Na2HgO2 [I4/mmm] was studied in r²SCAN+rVV10, where its theoretical density equals 6.19 g/cm3, its energy relative to competing phases equals -146 meV/atom and its atomization energy per atom equals 2.97 eV/atom.
cubic double perovskite WMgPb₂O₆ was studied in r2SCAN, where its theoretical density equals 9.42 g/cm3, its energy relative to competing phases equals 16 meV/atom and its atomization energy per atom equals 5.32 eV/atom. As measured, WMgPb2O6 (C2221) has a density of 9190 kg/m³.
InYO₂ [R3̄m] was studied in r2SCAN, where its theoretical density equals 5.46 g/cm3 and its atomization energy per atom equals 5.65 eV/atom.
Within r2SCAN, RhMgSi [Pnma] is found to have a theoretical density of 5.62 g/cm3, an energy relative to competing phases of -67 meV/atom, an atomization energy per atom of 4.69 eV/atom and a density of states at the Fermi level of 0.37 per eV per atom.
Within r2SCAN, PtGa4 [P4/mmm] is found to have a theoretical density of 8.28 g/cm3, an energy relative to competing phases of 50 meV/atom, an atomization energy per atom of 3.74 eV/atom and a density of states at the Fermi level of 0.32 per eV per atom.
YTeS [Cmce] was studied in r2SCAN, where its theoretical density equals 5.06 g/cm3 and its atomization energy per atom equals 4.85 eV/atom.
Within r²SCAN+rVV10, BaLuPt [P4/nmm] is found to have a theoretical density of 9.53 g/cm3, an energy relative to competing phases of 67 meV/atom, an atomization energy per atom of 5.15 eV/atom and a density of states at the Fermi level of 1.22 per eV per atom.
Within r2SCAN, WB₂P₄ [P6₃mc] is found to have a theoretical density of 5.72 g/cm3, an energy relative to competing phases of 22 meV/atom and an atomization energy per atom of 5.27 eV/atom.